crystal; symmetry; theory; result
CoLa3Y; #12; DFT (r2SCAN); "zz component of the Y electric-field-gradient tensor in its principal axis system 5.50 ×10²¹ V/m²; ηQ(Y) 0.60; zz component of the Co electric-field-gradient tensor in its principal axis system 13.4 ×10²¹ V/m²; ηQ(Co) 0.10; magnitude of the Co quadrupole coupling constant 136 MHz; highest-frequency Co NQR line 29.2 MHz"
K2AlHF4; P4/mmm; DFT (r2SCAN); computed bandgap 6.6 eV
Au2BaH6K; #15; DFT (r2SCAN); "zz component of the K electric-field-gradient tensor in its principal axis system 2.95 ×10²¹ V/m²; ηQ(K) 0.55; magnitude of the K quadrupole coupling constant 4.30 MHz; highest-frequency K NQR line 2.26 MHz; zz component of the Ba electric-field-gradient tensor in its principal axis system -3.06 ×10²¹ V/m²; ηQ(Ba) 0.57"
Ge3Ir4SnSr2; #115; DFT (r2SCAN); N(EF) including spin-orbit coupling 0.43 per eV per atom
Al5BaSc4; #123; DFT (r2SCAN); "width of the photon-energy range with hyperbolic dispersion 0.00 eV; interband ε2 averaged over 800–2500 nm 28"
Hf2IrMn; #123; DFT (r2SCAN); "Hf 5d orbital occupancy per atom 3.1; mean energy of the filled hafnium 5d states measured from the Fermi level -2.76 eV; Mn 3d orbital occupancy per atom 6.0; mean energy of the filled manganese 3d states measured from the Fermi level -1.32 eV; Ir 5d orbital occupancy per atom 8.0; mean energy of the filled iridium 5d states measured from the Fermi level -3.63 eV"
CuP4; #14; DFT (r2SCAN); "interband ε2 at 3 eV 13; interband ε2 at 5 eV 14"
La2OS2; #14; DFT (r2SCAN); "electron density-of-states effective mass 3.7 mₑ; Nc at room temperature 1.8e+20 cm^-3; energy separation to the next conduction band 0.00 eV; effective hole mass 1.5 mₑ; density of states effective mass of holes 2.6 mₑ; VB effective density of states at room temperature 1e+20 cm^-3"
Fe8Sn; #139; DFT (r2SCAN); "absolute local spin moment on Fe including SOC 2.81 μ_B; total spin moment (SOC included) 21.57 μB per formula unit"
Au2Ca4Pt; #166; DFT (r2SCAN); ρλ along the worst axis 23.0 ×10⁻¹⁶ Ω m²
C7H8CuN4S2; #2; r2SCAN+rVV10; "effective electron mass at 2° to the c direction 7.7 mₑ; electron effective mass m* along a direction tilted 6° from the reciprocal axis b* 40 mₑ"
Zr5Pb3Sb; P63/mcm; DFT (r2SCAN); "stiffness matrix element C11 196 GPa; stiffness matrix element C12 72.7 GPa; stiffness matrix element C13 53.5 GPa; stiffness matrix element C33 193 GPa; stiffness matrix element C44 58.6 GPa"